Computed values

r2SCAN gives the (11-20) surface of SrZnPdF6 in P312 (ending in F over F and F, from the bulk band edges) an electron affinity of 5.0 eV.
r2SCAN predicts that a small electron polaron in BaSn(PO<sub>4</sub>)<sub>2</sub> in C2/m has an E<sub>ST</sub> of 1.06 eV, a level position below the CBM of 2.92 eV, a strain energy of the distorted lattice of 1.86 eV and a hopping barrier of 0.73 eV.